First-principles data

| Crystal | Space group | System | Theory | Remark | Result |
|---|---|---|---|---|---|
| gas-phase dissociative ionization e⁻ + Rh(EtCp)(C2H4)2 → Rh(EtCp)(C2H4)⁺ + C2H4 + 2 e⁻ | - | - | PBE0-D3(BJ)//ωB97X-D3(BJ) | not checked against measurements | thermochemical threshold energy at 0 K 8.11 eV |
| O vacancy near the interface in Hf0.5Zr0.5O2/SiO2/Si(001) | - | 0.1 Å into the amorphous SiO2 from interface 3, the second interface of SiO2 with Hf0.5Zr0.5O2, at a site bonded to 2 Hf + 1 Zr, Fermi level at the VBM of Si, against O2 molecules | r2SCAN | one site in one model; not checked against measurements | formation energy (charge +1) 6.02 eV; formation energy (charge 0) 6.16 eV |
| polar orthorhombic (Pca21) Hf0.5Zr0.5O2 with Y on 6.25% of the cation sites, Sc on 6.25% of the cation sites and compensating vacancies on 3.12% of the O sites | - | stress-free, one quasi-random Hf14Zr14Y2Sc2O62 cell, uniform polarization reversal through the tetragonal structure | r²SCAN+rVV10 | the polar phase is strongly distorted | volume per cation site (at the transition state) 33.74 Å³; calculated band gap (at the transition state) 4.24 eV |
| freestanding (100)-oriented tetragonal HfO2 (P42/nmc) thin film with a thickness of 8 cation layers | - | Miller indices referred to a 3.6 × 3.6 × 5.2 Å cell, 5 H2O adsorbed per 37 Å² surface cell on each side | r²SCAN+rVV10 | not checked against measurements; it may have no barrier to the lower form; only metastable | mean cation Bader charge in cation layer 1 (counted from the surface, mean of both faces) 2.67 e; mean cation Bader charge in cation layer 2 (counted from the surface, mean of both faces) 2.68 e; mean cation Bader charge in cation layer 3 (counted from the surface, mean of both faces) 2.68 e; mean cation Bader charge in cation layer 4 (counted from the surface, mean of both faces) 2.68 e |
| RhF6* + SiCl3* → RhF5* + SiCl3F* on Si-terminated RhSi(011) (MnP-type, b < a < c) | - | - | optB88-vdW//rev-vdW-DF2 | this method puts whole depositions too far uphill | reaction energy (each species adsorbed separately) -1.66 eV |
| Ag(CO)(g) dissociating to Ag(g) and CO(g) | - | - | CCSD(T)//ωB97X-D3(BJ) | not checked against measurements | bond dissociation energy at 0 K 0.02 eV |
| vacancy-compensated Y-doped HfO2 (monoclinic, P21/c) with 6.25% Y on cation sites and 1.56% vacancies on O sites | - | 0 GPa, Hf30Y2O63 quasirandom supercell, single configuration | PBEsol | not checked against measurements | energy relative to the polar Pca21 phase -49.6 meV per formula unit |
| β-ZrF4 (100) surface | - | ligand transfer F* + Al(CH3)3 → CH3* + AlF(CH3)2, which hands CH3 to a top Zr atom (originally bonded to 6 F), cell area 1.54 nm² | rev-vdW-DF2//r²SCAN+rVV10 | r2SCAN+rVV10 missed its lab check on barriers; a higher saddle may lie on the way; a lower path may exist | activation barrier (from the adsorbed state) 0.17 eV; transition-state energy (relative to the separated reactants) -0.90 eV; reverse barrier (from the adsorbed products) 0.42 eV; overall barrier (largest rise from any state to a later one, desorption included) 1.61 eV |
| α-Al2O3 | - | Br atom occupying an O lattice site, μ_tot(q = +1) = 0 μB, μ_tot(q = 0) = 1 μB | HSE06 | one charge is never the lowest (negative U); one vibration describes it poorly; from an extrapolated curve; such barriers missed their lab check, and real ones can be far lower | classical capture barrier from the configuration-coordinate curves (electron capture at charge +1) 0.82 eV; Marcus capture barrier (electron capture at charge +1) 0.65 eV; Marcus capture barrier (hole capture at charge 0) 2.39 eV |
| the gas-phase addition MoO2Cl2 + NH3 → MoO(NH2)(OH)Cl2 | - | - | transition-state theory with Eckart tunneling on PW6B95-D3(BJ)//ωB97X-D3(BJ) | not checked against measurements; may be far slower at low pressure | log10 of the rate constant in cm³ molecule⁻¹ s⁻¹ (100 °C, high-pressure limit) -27.4; log10 of the rate constant in cm³ molecule⁻¹ s⁻¹ (200 °C, high-pressure limit) -24.5; log10 of the rate constant in cm³ molecule⁻¹ s⁻¹ (300 °C, high-pressure limit) -22.6; log10 of the rate constant in cm³ molecule⁻¹ s⁻¹ (400 °C, high-pressure limit) -21.2 |
| amorphous In-Ga mixed oxide with a molar In-to-Ga ratio of 1:2 | - | O atom (bonded to 2 In and 2 Ga; 3.98 Å from the defect) at interstitial H (charge -1; as H on metal; nearest metals Ga at 1.8 Å, In at 1.9 Å, In at 2.7 Å, Ga at 2.9 Å and Ga at 3.4 Å) | r2SCAN | such values missed their lab check; a learned potential made the glass; usually not the lowest form at this charge | quadrupole coupling C_Q of ¹⁷O 1.79 MHz; field-gradient asymmetry η 0.55 |
| aqueous [Hg(NH3)(OH)(H2O)2]⁺ | - | distorted seesaw, singlet | B3LYP-D4/C-PCM with no outer waters | - | O-H bond length of the most positive H 0.970 Å; zero-point energy 253.5 kJ/mol; coordination number of Hg 4 |
| first intermediate in the aqueous cleavage of the Al-O bond of Al(OH)2(H2O)-OSi(OH)3 (a cluster model of a silicate of Al) by H2PO4⁻ | - | 3 further explicit waters, etchant at 1 mol/L, a path on which the metal first binds the new group; at this point: with the bond whole and a new group other than water on the metal | ωB97M-V/SMD//B3LYP-D4 | - | Al-O Wiberg bond order (bond to the leaving group) 0.58; intrinsic atomic orbital charge on the central Al 1.52 e; intrinsic atomic orbital charge on the leaving O -1.07 e |
| Cl_O in a-Ga2O3 | - | at an O site with original Ga–O bond lengths of 1.83, 1.91 and 1.92 Å, E_F at the CBM, referenced to ½Cl2 and ½O2 | HSE06 (relaxed in HSE06) | a learned potential made the glass; not checked against measurements; one site in one model; the ion has left its site, so it's more like an interstitial near a neutral vacancy | formation energy (charge -1) 3.19 eV |
| NbSi2 | P6222 | randomly placed Nb atoms on Si sites, 5.8 per 100 lattice sites, or 9% of the Si sites | PBEsol | - | shortest distance from Nb to the nearest Nb 2.64 Å; shortest distance from Nb to the nearest Si 2.56 Å; shortest distance from Si to the nearest Si 2.48 Å |
| amorphous SiO2 with 4.1 OH/nm² | - | reaction [C4H9O3P]H* + MoCl5 → [C4H9O3P]MoCl4* + HCl at a full inhibitor layer of butylphosphonic acid (bound by BuPO3H2 + OH* → PC4H10O3* + H2O; 3.4 per nm²), supercell area of 1.45 nm² | r²SCAN+rVV10 | an unconfirmed saddle; one patch of a glass that a learned potential made; the slab has a lower form | Bader charge of the reacting O atom at the transition state -1.41 e; Bader charge of the reacting H atom at the transition state 0.53 e; Bader charge of the reacting Mo atom at the transition state 2.18 e; Bader charge of the reacting Cl atom at the transition state -0.45 e |